First-principles data

crystal  symmetry  method  result
Al1 Ga3 O3  P21/c, #14  r²SCAN  formation energy -1.86 eV/atom
O3 S1 Te2  P21, #4  r2SCAN+rVV10  average volume per atom 19.3 Å3/atom